Simulation summary

Formula & Space group & System & Functional & Remark & Result \\
\hline
HfO$_2$:Mg (Pca2₁, 6.25% cation-site substitution, 3.12% of O sites vacant for charge balance) & - & (111) film at +2% biaxial strain, one quasi-random Hf30Mg2O62 cell, uniform polarization reversal with oxygen crossing the cation planes, through Pbcm & r²SCAN+rVV10 & - & volume per cation site at the transition state 33.40 Å3; computed band gap (at the transition state) 3.70 eV \\
amorphous In-Ga-Zn oxide (In:Ga:Zn = 1:2:1) & - & Zn atom (neighbours O at 1.97, 1.99 and 2.08 Å; H at 1.60 Å; nearest metal Zn at 2.88 Å; 1.6 Å from the defect) at an O vacancy holding one H (charge -1; as H on metal; the missing O was bonded to 1 In and 2 Zn; nearest metals Zn at 1.7 Å, Zn at 1.9 Å, In at 2.3 Å, Ga at 3.3 Å and Ga at 3.7 Å) & r²SCAN ΔSCF & not checked against measurements; a learned potential made the glass; metals trap two of the electrons, and in HSE06 such forms are almost never as stable as charge +1; without the cell's charged background, about 0.2 eV higher per unit of positive charge & Zn 2p BE shift vs. mean Zn BE of the defect-free film 0.38 eV \\
clean InAs(001)-β2(2×4) & - & reaction Ga(CH3)3(g) → Ga(CH3)2* + CH3* (dissociative adsorption; Ga(CH3)2 goes to the As atom and CH3 to the In atom) at a threefold atom at the trench's edge and the dimer atom that it bears (bare In and bare As), 2.96 nm² cell & rev-vdW-DF2//r²SCAN+rVV10 & r2SCAN+rVV10 missed its lab check on barriers & activation barrier relative to the adsorbed state 0.03 eV; relative energy of the transition state (zero = separated reactants) -0.53 eV; reverse activation barrier E$_a$(rev) 0.39 eV; overall energy barrier (largest rise from any state to a later one) 0.03 eV \\
4H-SiC & No. 186 & defect pair of a vanadium-on-silicon substitution and an interstitial hydrogen atom, 4H polytype, charge -1, spin 1/2, on the hexagonal site of Si, about Cs symmetry, nucleus: H with 1 V at 1.66 Å and 2 Si at 1.86 to 1.91 Å, part of the defect, 1.66 Å from the atom with the most spin & PBEsol on HSE06 geometries & a mean over unlike nuclei or directions & A$_{iso}$(¹H) -21.3 MHz; axial component b of the ¹H hyperfine tensor (with A∥ = a + 2b) 14.5 MHz; site spin magnetisation (Voronoi-cell integration) 0.030 electrons \\
Σ83 (735)[11-2] symmetric tilt grain boundary in rock-salt ZrN & - & - & PBEsol + Landauer transport & the same calculation in r2SCAN missed its lab check on pure metals' clean boundaries & specific resistance 1.25 fΩ m²; mean electron reflectivity 59.0 %; Landauer conductance per unit cross-sectional area 0.4720 ×10¹⁵ S/m² \\
gas-phase protolysis MoH2(EtCp)2 + HCl → MoH2(EtCp)Cl + EtCpH & - & EtCpH: 1-ethylcyclopentadiene & ωB97M-V//ωB97X-D3(BJ) & this method missed its lab check on activation energies; the saddle lies below the separated products & enthalpy barrier at 298 K with respect to the free reactants on the singlet potential energy surface 110.4 kJ/mol \\
amorphous GaZnO_x (Ga/Zn = 1/1) & - & O atom (bonded to 2 Ga and 2 Zn; to 2 Ga and 1 Zn without the defect; 2.37 Å from the defect) at an O vacancy (charge +2; the missing O was bonded to 2 Ga and 1 Zn; nearest metals Zn at 1.6 Å, Ga at 2.2 Å, Ga at 2.6 Å, Zn at 3.2 Å and Ga at 3.3 Å) & r2SCAN & such values missed their lab check; a learned potential made the glass; includes a lasting rearrangement of the glass & NQCC C_Q for ¹⁷O 3.49 MHz; electric-field-gradient (EFG) asymmetry η 0.73 \\
NiSi & No. 62 & randomly distributed substitutional Ti on Ni sites, 6.2 per 100 lattice sites, or 12% of the Ni sites & r²SCAN on PBEsol geometries & a cell changed shape, which a film might not allow & electronic density of states at the Fermi energy, N(E$_F$) 0.36 states/(eV atom) \\
3C-GaP & - & nitrogen–vacancy defect pair (N$_{P}$–v$_{Ga}$), charge -1, spin 1, about C3v symmetry, nucleus: N with 3 Ga at 1.91 Å, part of the defect, 4.12 Å from the atom with the most spin & DD-PBE0 on HSE06 geometries & - & ¹⁴N isotropic hyperfine coupling constant -0.29 MHz; ¹⁴N anisotropic hyperfine constant b (A∥ = a + 2b) -0.02 MHz; ¹⁴N NQCC -3.29 MHz; site spin magnetisation (Voronoi-cell integration) 0.005 electrons \\
one Cl atom replacing one O atom in amorphous In-Ga oxide (In:Ga atomic ratio 1:1) & - & at an O site originally bonded to Ga at 1.83 Å, In at 2.11 Å, In at 2.16 Å & DD-PBE0 & a learned potential made the glass; not checked against measurements; one site in one model & Fermi level, counted upwards from the conduction band minimum, at which the ion takes two electrons and parts into a neutral O vacancy and a distant ion (charge +1) 0.42 eV \\
hydroxylated (101) surface of α-cristobalite SiO$_2$ with 4.9 single silanol groups nm⁻² & - & etch step (*O)2(*S)SiF + HF(g) + NH3(g) → (*O)(*S)SiF2 + *OH + NH3(g) (HF breaking the Si-O back bond, with NH3 as the proton's relay; S in place of one of the site's O neighbours), 1.63 nm² cell & RPBE//r²SCAN+rVV10 & r2SCAN+rVV10 missed its lab check on barriers; a higher saddle may lie on the way; the saddle covers only a later part of the step & activation barrier relative to the adsorbed state 1.39 eV; apparent activation barrier relative to the separated reactants 0.41 eV \\
a shorted capacitor of wurtzite Al0.67Sc0.33N (0001) between Ti-ended TiN(111) electrodes & - & 8 cation planes thick, ordered alloy with zigzag chains of the rarer cation, rock-salt TiN strained to fit the film, abrupt single-domain model, with Nb in place of the metal of the electrode's first plane at its top interface, polarized away from the top interface & r²SCAN+rVV10 & not checked against measurements & bulk ⟨Δz⟩ (mean out-of-plane polar cation–anion offset) 0.50 angstrom \\
Ge(110):H with one H on every top-layer Ge atom, after uptake of 2.2 HCl per nm² & - & 1.36 nm² cell & r²SCAN+rVV10 & a rebuilt layer, which a real surface needn't reach; from a provisional projection & average ICOHP of the Cl-Ge bonds for added Cl coordinated to 1 Ge -5.80 eV; mean BO(Cl–Ge) by ICOBI, added Cl bonded to 1 Ge 0.83 \\
Si(110) surface whose outermost atoms are each bonded to one terminal H & - & ordered monolayer of the alkene C14H28 (Si-H* + R-CH=CH2 → Si-CH2CH2R*, R = dodecyl), 3.19 molecules per nm², 2 per cell & optB88-vdW on rev-vdW-DF2 geometries & not checked against measurements & energy of reaction per attached molecule starting from the unfunctionalised substrate and the gas (negative if downhill) -2.65 eV \\
Si$_{0.5}$Ge$_{0.5}$(001)/SiO$_2$ interface with Si$_{0.5}$Ge$_{0.5}$ pseudomorphically strained to Si & - & Si dangling bond (backed by two Si and one Ge, a centre of the Pb family) near the interface, 0.9 Å into the Si0.5Ge0.5 from interface 1, total charge 0, reaction: Si-F + H2O → Si-OH + HF & r2SCAN & one path at one site in one model; not checked against measurements & backward barrier 0.94 eV \\
pristine Rh(111) & - & W atom (in F4W; bonded to 4 F, and to Rh of the surface) of the adsorbed product of the step WF5* → WF4* + F* (earlier: WF6 dissociates at its bond to F), coverage 1.01 per nm² & RPBE ΔSCF on r²SCAN+rVV10 geometries & not checked against measurements; the product may have lower forms; less sure for a transition metal in a compound & work-function-corrected W 4f7/2 binding energy shift vs. W with 6 bonded F neighbours in WF$_6$ vapour (Φ of the adsorbate-free surface added) -6.24 eV \\
(CH$_3$)$_3$CNH$_2$ adsorbate on the Ir(111) slab with a pre-existing adlayer of 1.9 Cp rings/nm² & - & 1.61 nm² cell & RPBE//rev-vdW-DF2 & the same calculation in rev-vdW-DF2 missed its lab check on clean surfaces; the layer has a lower arrangement that the search missed & surface binding energy of the adsorbate, E$_b$ (negative if bound) 0.02 eV \\
a C dangling bond (backed by three Si, a C adatom over a second-layer C) with added OH near the interface of SiO2 on the polar faces of 4H-SiC & - & 0.4 Å into the amorphous SiO2 from interface 1, the Si face, (0001), of 4H-SiC against SiO2 & HSE06 & one site in one model; the site was built around H, so may be tight; a lower structure may be missing; its depth differs with its charge; not checked against measurements & dissociation energy into the defect plus a free OH radical (positive if bound), charge 0 conserved 4.16 eV; binding energy (positive if bound) relative to a free OH radical (Fermi level at mid-gap of 4H-SiC) 3.25 eV; binding energy (positive if bound) relative to a free OH radical (Fermi level at the CBM of 4H-SiC) 4.16 eV \\
the reaction CH3OH* → CH2OH* + H* on Ru(0001) precovered with 5.9 Cl per nm² & - & 1.02 nm² cell & RPBE//rev-vdW-DF2 & - & reaction barrier measured from the adsorbed reactant 1.10 eV; reverse activation barrier from the separately adsorbed products 0.63 eV; transition-state destabilization relative to the clean surface, both energies referenced to the gas (positive = less stable) 0.19 eV \\
β-Ga$_2$O$_3$ & - & sodium-on-gallium substitution (Na$_{Ga}$), on the Ga site with 6 O neighbours at a mean 2.00 Å, net spin 2 μB at charge +2 and 1 μB at charge +1 & HISS & the host also self-traps holes; such values missed their lab check & vertical photoionization energy for hole emission from charge state +2 2.47 eV \\
TaBr$_5$* → TaBr$_4$* + Br* on H-precovered, Si-terminated TaSi$_2$(10-12) (13.8 H/nm²) & - & 1.53 nm² cell & harmonic transition-state theory on RPBE//rev-vdW-DF2 & any barrier to entering the layer is left out; may be too fast, as any rise to the separated fragments isn't counted & log10 of the probability of reaction per impinging gas molecule at 300 °C, provided the layer does not block it -13.3 \\
the gas-phase protolysis SiHF3 + H2 → SiH2F2 + HF & - & - & transition-state theory with Eckart tunneling on ωB97M-V//ωB97X-D3(BJ) & this method missed its lab check on rates & log₁₀ of the second-order rate constant (cm³ molecule⁻¹ s⁻¹) in the infinite-pressure limit at 100 °C -47.0; log₁₀ of the second-order rate constant (cm³ molecule⁻¹ s⁻¹) in the infinite-pressure limit at 200 °C -39.5; log₁₀ of the second-order rate constant (cm³ molecule⁻¹ s⁻¹) in the infinite-pressure limit at 300 °C -34.6; log₁₀ of the second-order rate constant (cm³ molecule⁻¹ s⁻¹) in the infinite-pressure limit at 400 °C -31.1 \\
Ga-on-Si substitution near the SiO$_2$/polar Al$_{0.25}$Ga$_{0.75}$N interfaces & - & 1.8 Å into the amorphous SiO2 from interface 1, the metal face, (0001), of Al0.25Ga0.75N against SiO2, at a site bonded to 4 O & HSE06 & one site in one model; this method missed its lab check; includes rebonding & E$_T$,vert(0→-1) − E$_V$(Al$_{0.25}$Ga$_{0.75}$N) 2.28 eV; E$_{relax}$ after vertical transition (0 → -1) 1.29 eV; E$_T$,vert(-1→0) − E$_V$(Al$_{0.25}$Ga$_{0.75}$N) 0.09 eV; E$_{relax}$ after vertical transition (-1 → 0) 0.90 eV; configuration-coordinate difference ΔQ between the 0 and -1 charge states 5.5 amu^½ Å \\
cubic Y$_2$O$_3$ & No. 206 & yttrium-vacancy-assisted migration of yttrium-site magnesium, path: the lowest for long-range travel, charge -4 & HSE06 & the pair may not be bound; not checked against measurements & migration barrier 2.47 eV \\
gaseous Cu(acac)(C2Me2)⁺ & - & doublet, cation of: (acetylacetonato)(2-butyne)copper & ωB97X-D3(BJ) & - & Hirshfeld charge q(Cu) 0.69 e; Hirshfeld charge of the acetylacetonate ligand -0.01 e; Hirshfeld charge on the 2-butyne ligand 0.33 e; unpaired spin population on copper from Hirshfeld analysis 0.60; Hirshfeld α−β spin population on acac 0.35; Hirshfeld spin population on the 2-butyne ligand 0.04 \\
reaction AlH(N(CH3)2)* → AlH* + N(CH3)2* on Al-terminated D023-ZrAl3(110) & - & - & r²SCAN+rVV10//rev-vdW-DF2 & this method puts whole depositions too far uphill & ΔE$_{rxn}$ (species adsorbed separately) -0.15 eV \\
rutile GeO$_2$ & No. 136 & mercury-on-germanium substitution (Hg$_{Ge}$), in its lowest form at each charge & HSE06 & the supercell may bias an open shell's anisotropy; not checked against measurements & Fermi level above E$_V$ at which the stable charge state changes between 0 and -1, for a hydrostatic volume change of -1.5% 1.783 eV; Fermi level above E$_V$ at which the stable charge state changes between 0 and -1, for a hydrostatic volume change of +1.5% 1.546 eV; ε(0/-1) − E$_{VBM}$ at +2% biaxial (001) strain 1.350 eV; (0/-1) charge transition level above the VBM at -1% strain under uniaxial stress along [100] 1.713 eV; (0/-1) charge transition level above the VBM at +1% strain under uniaxial stress along [100] 1.622 eV \\
Re_5 on clean rutile TiO$_2$(110) & - & lowest heaped or upright form & r²SCAN+rVV10 & depends on the slab's thickness & minimum Re–Re distance within the cluster 2.36 angstrom; shortest adsorbate–O(surface) distance 2.03 angstrom; Q$_{Bader}$ of the cluster 2.23 e; net spin magnetisation of the cluster by Hirshfeld partitioning 1.0 μ_B; adhesion energy relative to the free cluster frozen in its supported geometry (positive = bound) 9.81 eV \\
P-4m2 InAlP$_2$ with 6.8×10²⁰ Ge atoms/cm³ occupying 6.25% of the In positions & - & ordered alloy, periodic array of neutral dopants, at the undoped r2SCAN lattice, no spin-orbit coupling & r2SCAN & not checked against measurements & separation above the conduction band edge of the valley at 0.21 of the way from Γ to Z, undoped host 0.134 eV; R-valley energy referenced to the CBM in the undoped host 0.267 eV \\
initially clean Cu(110) with 1.4 H atoms added per nm² & - & recoil ejection of CuH from the surface, kick along the outward normal to the group CuH as a whole with ligands that it shared with its neighbours, which has 7 Cu-Cu and 2 H-Cu bonds to the surface and whose Cu lies 0.51 Å below the highest atom, 0.72 nm² cell at 0 K, one trajectory after a recoil of 4.787 eV & r²SCAN molecular dynamics & - & Δz of CuH at 13.99 fs 0.520 angstrom; Δz of CuH at 29.39 fs 1.04 angstrom; Δz of CuH at 44.79 fs 1.51 angstrom; Δz of CuH at 64.16 fs 2.01 angstrom; Δz of CuH at 88.36 fs 2.54 angstrom; Δz of CuH at 115.86 fs 3.02 angstrom \\
gas-phase dissociative ionization e⁻ + Mn(OH)(acac) → Mn(acac) + OH⁺ + 2 e⁻ & - & acac: acetylacetonato & ωB97M-V//ωB97X-D3(BJ) & not checked against measurements & 0 K thermochemical threshold energy 17.41 eV \\
alpha-As$_2$Se$_3$ & - & gold-on-arsenic substitution (Au$_{As}$), on the 4e site with 3 Se neighbours at a mean 2.43 Å & DD-RSH-CAM & a lower state may be missing & ZPL energy for electron capture by the 0 charge state 1.32 eV; relaxation energy for electron capture in charge state 0 0.25 eV; mean phonon energy ħω for electron capture at q = 0 16 meV; lower limit of the Huang-Rhys parameter for electron capture at q = 0 15.5; classical barrier for electron capture by multiphonon emission at a center of charge 0 1.16 eV; PL band maximum ħω_max for radiative capture of a CBM electron in charge state 0 1.07 eV \\